Computed values

1. Ba2Sb2Te5 (P21/c), nonmagnetic calculation: HSEsol heat of formation -0.96 eV per atom
2. In2RuO5 (C2/c): DFT (r2SCAN) heat of formation -1.51 eV per atom